Relaxed structures from a DFT study of interstitial N at the 90° Shockley partial in Ge (Fd-3m)

They can include metastable forms and reference structures, such as a clean host or a free molecule. Learned potentials proposed many of the starting structures, and made any amorphous part.

The defect in the dipole's cell (Ge576N, charge -1), relaxed in r2SCAN:
577
Lattice="19.6782 -19.7375 0.0104 21.9969 19.7375 -0.0297 0 0 16.0607" pbc="T T T"
Ge 20.495 -16.857 0.023
Ge 22.777 -16.023 0.018
Ge 15.727 -13.564 0.02
Ge 22.687 -13.567 0.012
Ge 18.047 -12.737 0.018
Ge 24.964 -12.707 0.007
Ge 11.009 -10.293 0.021
Ge 18.022 -10.268 0.012
Ge 24.934 -10.269 0.001
Ge 20.345 -9.448 0.008
Ge 20.382 -6.984 0.008
Ge 29.542 -6.282 -0.008
Ge 15.736 -6.155 0.003
Ge 22.707 -6.158 0.001
Ge 8.611 -6.142 0.013
Ge 36.285 -3.771 -0.005
Ge 8.526 -3.666 0.001
Ge 15.84 -3.686 0.003
Ge 22.826 -3.696 0.004
Ge 31.872 -3.087 -0.013
Ge 3.821 -2.877 0.026
Ge 18.215 -2.877 0.001
Ge 25.158 -2.861 -0.009
Ge 18.535 -0.424 0.01
Ge 38.211 -0.432 0.015
Ge 1.117 0.414 0.046
Ge 20.873 0.416 -0.007
Ge 35.488 2.838 0.015
Ge 7.672 2.917 -0.003
Ge 21.163 2.87 0.002
Ge 14.36 3.018 0.015
Ge 30.648 3.536 0.048
Ge 23.513 3.698 0.005
Ge 37.804 3.704 0.006
Ge 16.664 3.763 0.002
Ge 30.668 6.054 0.019
Ge 16.722 6.2 0.003
Ge 23.616 6.16 0.001
Ge 33.004 6.94 -0.004
Ge 19.027 7.007 -0.002
Ge 25.959 6.969 0.005
Ge 25.984 9.44 0
Ge 19.044 9.456 0
Ge 14.451 10.261 0.016
Ge 21.348 10.284 -0.006
Ge 28.317 10.259 0.013
Ge 14.414 12.696 0.042
Ge 21.307 12.742 -0.006
Ge 28.288 12.738 -0.001
Ge 16.697 13.525 -0.012
Ge 23.613 13.565 -0.007
Ge 23.514 16.026 -0.006
Ge 18.861 16.844 -0.004
Ge 3.485 -0.413 0.091
Ge 7.948 0.449 0.076
Ge 31.636 -0.669 0.157
Ge 13.927 0.64 0.275
Ge 11.606 0.648 1.306
N 32.747 -0.386 1.717
Ge 11.044 3 1.841
Ge 12.199 -6.08 1.945
Ge 12.236 -3.575 1.877
Ge 34.594 -0.558 1.897
Ge 29.214 -0.475 1.879
Ge 8.715 7.066 1.936
Ge 17.033 -16.848 2.032
Ge 19.33 -16.012 2.03
Ge 19.232 -13.553 2.023
Ge 26.123 -13.529 1.999
Ge 14.516 -12.771 2.029
Ge 21.536 -12.728 2.017
Ge 14.51 -10.28 2.016
Ge 21.507 -10.268 2.012
Ge 28.376 -10.25 1.977
Ge 16.848 -9.452 2.023
Ge 30.691 -9.498 1.998
Ge 9.84 -9.434 2.03
Ge 23.812 -9.431 2.01
Ge 30.679 -7.081 1.998
Ge 16.883 -6.975 2.023
Ge 23.85 -6.975 2.007
Ge 9.844 -6.924 2.016
Ge 19.228 -6.164 2.016
Ge 26.164 -6.15 1.993
Ge 5.029 -3.687 2.038
Ge 19.339 -3.698 2.02
Ge 26.293 -3.686 1.988
Ge 35.15 -2.963 2.006
Ge 21.689 -2.871 2.006
Ge 28.638 -2.915 1.984
Ge 7.352 -2.826 2.047
Ge 14.682 -2.815 1.987
Ge 21.98 -0.417 2
Ge 17.498 0.423 2.038
Ge 24.352 0.4 1.951
Ge 39.337 0.422 1.998
Ge 4.26 2.886 2.018
Ge 17.724 2.88 2.013
Ge 24.673 2.854 1.999
Ge 27.073 3.635 1.997
Ge 34.197 3.591 2.028
Ge 20.047 3.705 2.01
Ge 6.506 3.767 1.982
Ge 13.274 3.896 1.996
Ge 27.136 6.118 2
Ge 34.177 6.093 2.007
Ge 20.149 6.163 2.005
Ge 13.3 6.301 2.006
Ge 29.5 6.912 2.035
Ge 15.609 7.036 2.009
Ge 22.469 6.994 2.005
Ge 29.511 9.42 2.015
Ge 15.607 9.463 2.015
Ge 22.499 9.457 2.004
Ge 17.898 10.286 2.005
Ge 24.821 10.279 2.004
Ge 17.851 12.732 2.002
Ge 24.791 12.747 2.003
Ge 20.14 13.561 2
Ge 27.112 13.581 2.006
Ge 20.033 16.013 1.995
Ge 22.315 16.848 1.996
Ge 21.991 19.31 2.008
Ge 32.944 -6.217 2.068
Ge 32.884 -3.778 2.091
Ge 15.182 -0.384 2.084
Ge 4.663 0.435 2.095
Ge 7.079 -0.355 2.201
Ge 31.768 2.842 2.17
Ge 31.453 0.449 2.763
Ge 11.744 -0.356 3.611
Ge 27.792 0.338 3.804
Ge 11.131 -2.763 3.912
Ge 35.764 0.382 3.895
Ge 9.887 3.853 3.862
Ge 9.873 6.276 3.919
Ge 20.506 -16.849 4.036
Ge 22.786 -16.009 4.035
Ge 15.732 -13.57 4.031
Ge 22.689 -13.557 4.025
Ge 18.052 -12.742 4.03
Ge 24.977 -12.726 4.016
Ge 11.008 -10.29 4.038
Ge 18.026 -10.275 4.025
Ge 24.941 -10.282 4.013
Ge 20.348 -9.454 4.02
Ge 27.233 -9.462 3.993
Ge 13.337 -9.419 4.015
Ge 20.386 -6.991 4.017
Ge 27.239 -7.033 4.002
Ge 13.353 -6.916 3.99
Ge 29.55 -6.303 4.006
Ge 22.707 -6.159 4.012
Ge 8.681 -6.053 4.034
Ge 15.717 -6.126 4.028
Ge 29.572 -3.897 4.012
Ge 36.298 -3.755 4.019
Ge 22.827 -3.702 4.003
Ge 15.794 -3.646 4.035
Ge 8.669 -3.532 4.026
Ge 3.792 -2.886 4.034
Ge 18.19 -2.863 4.027
Ge 25.154 -2.873 3.989
Ge 3.463 -0.422 4.041
Ge 25.436 -0.42 3.965
Ge 38.168 -0.428 3.962
Ge 1.132 0.424 4.017
Ge 20.873 0.416 4.033
Ge 28.191 2.788 4.036
Ge 14.297 2.907 3.98
Ge 21.172 2.871 4.013
Ge 35.492 2.852 4.012
Ge 7.621 3.015 4.016
Ge 16.61 3.71 4.015
Ge 23.522 3.698 4.001
Ge 37.813 3.699 4.007
Ge 16.7 6.164 4.013
Ge 23.626 6.166 4.006
Ge 33.002 6.943 4.025
Ge 19.01 6.985 4.009
Ge 25.972 6.979 4.001
Ge 12.162 7.068 4.011
Ge 19.034 9.437 4.006
Ge 12.153 9.485 4.014
Ge 26.003 9.459 4.005
Ge 14.459 10.262 4.021
Ge 21.338 10.272 4.01
Ge 28.342 10.295 4.013
Ge 14.429 12.69 4.036
Ge 21.299 12.73 4.006
Ge 28.337 12.792 4.006
Ge 16.703 13.537 4.016
Ge 23.602 13.555 4.006
Ge 23.494 16.013 4.001
Ge 18.873 16.852 3.998
Ge 18.504 -0.41 4.087
Ge 14.039 0.445 4.064
Ge 30.644 6.111 4.099
Ge 31.789 -2.978 4.174
Ge 30.609 3.619 4.179
Ge 8.05 0.627 4.303
Ge 31.241 -0.668 4.95
Ge 10.359 0.639 5.345
Ge 28.874 -0.633 5.758
Ge 10.922 2.981 5.871
Ge 17.018 -16.859 6.047
Ge 19.32 -16.025 6.045
Ge 19.225 -13.564 6.04
Ge 26.123 -13.51 6.038
Ge 14.555 -12.732 6.038
Ge 21.529 -12.74 6.036
Ge 14.529 -10.255 6.02
Ge 21.494 -10.283 6.031
Ge 28.387 -10.257 5.995
Ge 23.797 -9.456 6.02
Ge 30.687 -9.463 6.029
Ge 9.836 -9.434 6.045
Ge 16.863 -9.441 6.029
Ge 16.896 -6.972 6.024
Ge 23.819 -7.008 6.021
Ge 30.684 -7.042 6.035
Ge 9.842 -6.93 6.04
Ge 19.238 -6.163 6.023
Ge 26.124 -6.202 6.011
Ge 12.192 -6.085 6.014
Ge 26.182 -3.766 6.012
Ge 5.011 -3.709 6.029
Ge 19.354 -3.701 6.019
Ge 12.222 -3.583 5.988
Ge 28.482 -3.021 5.994
Ge 21.704 -2.87 6.011
Ge 35.173 -2.912 6.029
Ge 7.314 -2.822 6.021
Ge 22.007 -0.418 6.02
Ge 34.909 -0.439 6.007
Ge 24.349 0.421 5.983
Ge 39.346 0.413 5.965
Ge 4.268 2.901 6.03
Ge 17.711 2.871 6.024
Ge 24.647 2.875 6.017
Ge 13.235 3.739 5.997
Ge 20.043 3.697 6.017
Ge 27.021 3.678 6.009
Ge 6.519 3.793 6.043
Ge 13.27 6.184 6.002
Ge 20.146 6.159 6.016
Ge 27.114 6.152 6.02
Ge 34.231 6.156 6.03
Ge 8.733 7.047 5.954
Ge 15.575 6.992 6.018
Ge 22.471 6.983 6.014
Ge 15.591 9.433 6.024
Ge 22.499 9.446 6.014
Ge 29.493 9.467 6.038
Ge 17.893 10.251 6.013
Ge 24.821 10.266 6.014
Ge 17.86 12.695 6.005
Ge 24.786 12.733 6.01
Ge 20.141 13.558 6.012
Ge 27.104 13.563 6.012
Ge 20.044 16.017 6.005
Ge 22.327 16.853 6.01
Ge 22.032 19.322 5.996
Ge 32.981 -6.264 6.069
Ge 32.959 -3.842 6.114
Ge 14.636 -2.814 6.068
Ge 6.8 -0.384 6.129
Ge 4.497 0.433 6.07
Ge 17.326 0.428 6.096
Ge 34.317 3.682 6.052
Ge 29.46 6.984 6.064
Ge 14.899 -0.347 6.204
Ge 31.996 2.815 6.165
Ge 32.655 0.411 6.548
Ge 10.224 -0.389 7.625
Ge 27.902 0.349 7.843
Ge 10.849 -2.8 7.919
Ge 9.888 3.839 7.912
Ge 22.786 -16.015 8.048
Ge 22.697 -13.557 8.042
Ge 18.054 -12.734 8.05
Ge 24.975 -12.692 8.037
Ge 18.023 -10.267 8.043
Ge 24.95 -10.249 8.031
Ge 13.344 -9.449 8.03
Ge 20.345 -9.448 8.038
Ge 27.252 -9.431 8.003
Ge 13.379 -6.961 8.004
Ge 20.377 -6.985 8.037
Ge 27.273 -6.99 8.017
Ge 15.734 -6.155 8.033
Ge 22.7 -6.161 8.03
Ge 29.581 -6.19 8.035
Ge 8.608 -6.138 8.044
Ge 36.327 -3.795 8.007
Ge 8.524 -3.663 8.033
Ge 15.84 -3.686 8.032
Ge 22.806 -3.699 8.03
Ge 29.618 -3.742 8.038
Ge 18.215 -2.876 8.029
Ge 25.135 -2.876 8.017
Ge 18.536 -0.424 8.037
Ge 25.497 -0.427 7.955
Ge 38.347 -0.433 8.014
Ge 20.876 0.417 8.013
Ge 36.043 0.377 7.984
Ge 28.202 2.814 7.988
Ge 7.67 2.917 8.027
Ge 21.16 2.871 8.029
Ge 14.362 3.014 8.044
Ge 23.508 3.699 8.027
Ge 37.828 3.709 8.04
Ge 16.665 3.76 8.028
Ge 30.645 6.1 8.05
Ge 16.725 6.196 8.024
Ge 23.612 6.162 8.029
Ge 9.865 6.261 7.963
Ge 32.995 6.944 8.031
Ge 12.165 7.032 8.003
Ge 19.029 7.006 8.025
Ge 25.954 6.972 8.031
Ge 25.98 9.443 8.031
Ge 12.161 9.452 8.007
Ge 19.047 9.454 8.024
Ge 14.462 10.245 8.037
Ge 21.351 10.281 8.022
Ge 28.31 10.271 8.047
Ge 21.312 12.739 8.019
Ge 28.283 12.747 8.031
Ge 16.721 13.507 8.01
Ge 23.616 13.564 8.02
Ge 23.516 16.024 8.018
Ge 18.897 16.836 8.02
Ge 20.506 -16.853 8.052
Ge 15.735 -13.561 8.051
Ge 11.006 -10.288 8.055
Ge 3.823 -2.877 8.053
Ge 3.496 -0.413 8.116
Ge 1.135 0.418 8.069
Ge 7.942 0.449 8.107
Ge 35.528 2.82 8.055
Ge 30.614 3.599 8.081
Ge 14.438 12.676 8.062
Ge 31.933 -2.98 8.157
Ge 13.928 0.638 8.306
Ge 32.518 -0.651 8.762
Ge 11.607 0.647 9.336
Ge 34.805 -0.637 9.82
Ge 12.236 -3.574 9.907
Ge 11.044 2.998 9.871
Ge 26.123 -13.529 10.029
Ge 21.538 -12.73 10.047
Ge 14.501 -10.296 10.046
Ge 21.504 -10.272 10.042
Ge 28.376 -10.252 10.007
Ge 30.69 -9.502 10.021
Ge 23.806 -9.438 10.04
Ge 30.683 -7.085 10.024
Ge 23.835 -6.986 10.036
Ge 9.842 -6.92 10.047
Ge 19.221 -6.168 10.047
Ge 26.144 -6.168 10.025
Ge 12.198 -6.078 9.977
Ge 19.331 -3.7 10.05
Ge 26.235 -3.715 10.025
Ge 35.23 -3.032 10.04
Ge 21.679 -2.873 10.037
Ge 14.684 -2.814 10.019
Ge 28.771 -0.451 9.961
Ge 21.975 -0.417 10.025
Ge 24.346 0.407 9.98
Ge 39.39 0.424 10.033
Ge 17.726 2.882 10.044
Ge 24.661 2.86 10.027
Ge 34.167 3.527 10.044
Ge 27.055 3.643 10.026
Ge 20.049 3.705 10.041
Ge 6.505 3.766 10.013
Ge 13.275 3.892 10.024
Ge 27.128 6.127 10.031
Ge 34.157 6.052 10.032
Ge 20.148 6.164 10.036
Ge 13.303 6.295 10.033
Ge 15.615 7.021 10.033
Ge 22.469 6.993 10.037
Ge 8.715 7.064 9.965
Ge 15.619 9.444 10.035
Ge 29.504 9.434 10.049
Ge 22.497 9.457 10.036
Ge 17.906 10.277 10.033
Ge 24.819 10.28 10.037
Ge 17.867 12.721 10.032
Ge 24.788 12.748 10.036
Ge 20.153 13.554 10.03
Ge 27.109 13.584 10.041
Ge 20.053 16.004 10.025
Ge 22.33 16.847 10.026
Ge 22.028 19.311 10.04
Ge 17.052 -16.852 10.063
Ge 19.343 -16.012 10.062
Ge 19.236 -13.555 10.053
Ge 14.502 -12.794 10.056
Ge 16.84 -9.461 10.053
Ge 9.836 -9.429 10.062
Ge 16.876 -6.981 10.053
Ge 32.976 -6.305 10.103
Ge 32.969 -3.888 10.146
Ge 5.024 -3.685 10.072
Ge 28.548 -2.916 10.051
Ge 7.348 -2.825 10.078
Ge 15.187 -0.384 10.116
Ge 4.654 0.433 10.132
Ge 17.504 0.424 10.069
Ge 31.698 2.767 10.145
Ge 4.259 2.886 10.051
Ge 29.487 6.932 10.073
Ge 7.073 -0.355 10.234
Ge 31.053 0.36 10.373
Ge 11.744 -0.356 11.641
Ge 11.13 -2.763 11.942
Ge 35.804 0.352 11.893
Ge 9.886 3.849 11.891
Ge 9.872 6.27 11.947
Ge 24.974 -12.731 12.047
Ge 24.937 -10.287 12.043
Ge 20.343 -9.459 12.049
Ge 27.229 -9.469 12.022
Ge 13.334 -9.425 12.044
Ge 20.378 -6.996 12.047
Ge 27.231 -7.041 12.031
Ge 13.352 -6.92 12.019
Ge 29.541 -6.314 12.025
Ge 22.697 -6.165 12.042
Ge 29.57 -3.908 12.032
Ge 22.805 -3.707 12.039
Ge 25.126 -2.884 12.031
Ge 25.371 -0.427 12.025
Ge 38.197 -0.435 11.977
Ge 27.695 0.359 11.99
Ge 35.489 2.822 12.023
Ge 14.297 2.907 12.011
Ge 21.174 2.872 12.048
Ge 7.62 3.013 12.047
Ge 16.611 3.71 12.048
Ge 23.525 3.696 12.042
Ge 37.808 3.685 12.026
Ge 16.7 6.164 12.047
Ge 23.626 6.164 12.041
Ge 32.995 6.93 12.047
Ge 19.01 6.985 12.043
Ge 25.972 6.977 12.04
Ge 12.161 7.058 12.036
Ge 19.033 9.438 12.042
Ge 12.155 9.473 12.036
Ge 26.001 9.458 12.039
Ge 14.474 10.214 12.047
Ge 21.337 10.272 12.045
Ge 21.298 12.73 12.045
Ge 28.335 12.792 12.042
Ge 16.72 13.514 12.05
Ge 23.601 13.555 12.042
Ge 23.492 16.013 12.04
Ge 18.902 16.846 12.03
Ge 20.505 -16.852 12.073
Ge 22.785 -16.012 12.069
Ge 15.727 -13.583 12.057
Ge 22.687 -13.561 12.057
Ge 18.047 -12.749 12.057
Ge 11.005 -10.299 12.062
Ge 18.022 -10.282 12.054
Ge 8.68 -6.052 12.066
Ge 15.716 -6.128 12.059
Ge 36.339 -3.782 12.071
Ge 15.794 -3.646 12.066
Ge 8.666 -3.531 12.057
Ge 31.811 -3.031 12.141
Ge 3.79 -2.885 12.071
Ge 18.191 -2.861 12.061
Ge 3.455 -0.422 12.086
Ge 18.513 -0.408 12.12
Ge 1.12 0.42 12.072
Ge 14.04 0.445 12.094
Ge 20.89 0.416 12.073
Ge 28.166 2.802 12.07
Ge 30.641 6.086 12.109
Ge 28.34 10.294 12.052
Ge 14.46 12.626 12.066
Ge 30.6 3.585 12.178
Ge 8.047 0.625 12.335
Ge 31.254 -0.671 12.59
Ge 10.358 0.638 13.375
Ge 28.994 -0.651 13.792
Ge 10.922 2.98 13.902
Ge 14.528 -10.259 14.048
Ge 28.38 -10.27 14.023
Ge 23.793 -9.459 14.05
Ge 30.683 -9.485 14.049
Ge 30.675 -7.072 14.048
Ge 23.817 -7.009 14.049
Ge 26.12 -6.201 14.039
Ge 12.192 -6.088 14.043
Ge 26.19 -3.76 14.039
Ge 12.222 -3.585 14.018
Ge 28.496 -3.031 14.02
Ge 35.154 -2.939 14.044
Ge 34.884 -0.474 13.975
Ge 39.285 0.402 14.033
Ge 13.234 3.74 14.027
Ge 34.23 6.147 14.048
Ge 13.268 6.185 14.033
Ge 8.729 7.037 13.982
Ge 22.471 6.983 14.049
Ge 22.498 9.446 14.049
Ge 24.82 10.265 14.049
Ge 24.785 12.733 14.045
Ge 27.103 13.562 14.047
Ge 21.992 19.319 14.049
Ge 17.001 -16.865 14.078
Ge 19.307 -16.032 14.076
Ge 19.217 -13.57 14.07
Ge 26.119 -13.516 14.069
Ge 14.551 -12.738 14.063
Ge 21.523 -12.745 14.065
Ge 21.49 -10.286 14.06
Ge 9.837 -9.441 14.073
Ge 16.862 -9.443 14.059
Ge 16.896 -6.974 14.055
Ge 9.843 -6.935 14.068
Ge 32.983 -6.324 14.065
Ge 19.239 -6.163 14.055
Ge 32.961 -3.922 14.075
Ge 5.01 -3.71 14.065
Ge 19.354 -3.702 14.055
Ge 21.704 -2.871 14.054
Ge 7.313 -2.822 14.055
Ge 14.636 -2.813 14.099
Ge 22.016 -0.419 14.072
Ge 4.495 0.431 14.109
Ge 17.329 0.429 14.128
Ge 24.362 0.413 14.071
Ge 31.994 2.778 14.129
Ge 4.266 2.898 14.064
Ge 17.711 2.873 14.059
Ge 24.652 2.869 14.059
Ge 20.044 3.697 14.052
Ge 27.028 3.673 14.066
Ge 34.302 3.673 14.054
Ge 6.517 3.788 14.075
Ge 27.12 6.146 14.057
Ge 20.146 6.16 14.051
Ge 15.574 6.989 14.057
Ge 29.475 6.952 14.096
Ge 15.59 9.429 14.07
Ge 29.5 9.445 14.067
Ge 17.89 10.252 14.052
Ge 17.856 12.697 14.055
Ge 20.136 13.561 14.051
Ge 20.04 16.02 14.053
Ge 22.323 16.854 14.051
Ge 6.799 -0.385 14.165
Ge 14.901 -0.346 14.234
Ge 32.619 0.37 14.239
Ge 10.227 -0.39 15.655
Ge 10.85 -2.802 15.949
Ge 28.047 0.312 15.916
Ge 9.889 3.84 15.943
Ge 27.231 -9.464 16.032
Ge 13.38 -6.962 16.033
Ge 27.239 -7.035 16.043
Ge 29.6 -3.874 16.026
Ge 25.579 -0.42 16.031
Ge 35.853 0.374 16.039
Ge 28.23 2.789 16.032
Ge 9.864 6.261 15.994
Ge 12.164 7.034 16.035
Ge 12.155 9.454 16.039
Ge 13.346 -9.449 16.059
